Calculated properties

| Crystal | Symmetry | System | Theory | Result |
|---|---|---|---|---|
| Zr₇GeMo₁₆O₆₄ | C2/m | - | rev-vdW-DF2 | ΔEf -2.4 eV/atom |
| indium aluminum nitride InAl₂N₃ | Cmc2₁ | - | DFT-r2SCAN | high-frequency dielectric constant ε∞ (r2SCAN) 5.06 |
| CsWN2 | Fd-3m | (111) surface | DFT-r2SCAN | surface energy γ 0.5 J m-2 |
| Cd₃TeS₂ | Fdd2 | - | a calculation of effective masses (r2SCAN on HSE06's structure, without spin-orbit coupling) | energy separation between the CBM and the opposite-spin conduction band edge 0.00 eV; splitting between the lowest and next conduction bands at the conduction band minimum 1.81 eV; minimum VB1–VB2 splitting over states near the VBM 0.00 eV; mh* along the lightest direction 0.68 m₀; hole effective mass in the heaviest direction 1.84 m₀; magnitude of the exchange splitting of the valence band edge 0.00 eV |
| Er3CuAl3Ge2 | P-62m | (10-10) surface | DFT-PBEsol | surface energy γ 1.3 J m-2 |
| Al₇Zn₁₆Ag₈BO₃₂ | I4̄2m | - | r2SCANh | magnetic moment per atom 0.0 μB/atom |
| Li-Hf-Al compound LiHf₂Al₃ | R3̄m | - | DFT-r2SCAN | transport spin polarisation Pt (negative for minority spin) 0.00 %; lowest Drude plasma frequency in any crystal direction 2.57 eV; largest principal plasma frequency 3.09 eV; bulk resistivity times mean free path, ρ0λ 25.2 10⁻¹⁶ Ω m²; resistivity times electron mean free path along the axis where the product is smallest 23.1 10⁻¹⁶ Ω m²; resistivity times electron mean free path along the axis where the product is largest 30.6 10⁻¹⁶ Ω m² |
| BaPt2 | Fd-3m | - | DFT-r2SCAN | ΔEf -0.9 eV/atom |
| zirconium niobium nitride ZrNbN | P4/nmm | (1 1 0) face | DFT-r2SCAN | work function Φ 3.7 eV |
| alabandite (MnS) | - | - | r2SCAN+rVV10 | magnetic moment per atom 0.0 μB/atom |
| Ta₄SiC₂ | Cmcm | dilute solid solution of cadmium | DFT-r2SCAN | ΔH_sol(Cd) 1.97 eV; Cd dissolution enthalpy under solute-saturated conditions 1.97 eV; volume change per Cd solute atom 6.9 Å³ |
| zirconium vanadium oxide ZrVO₄ | P2/c | - | DFT-HSE06 | ΔEf -3.1 eV/atom |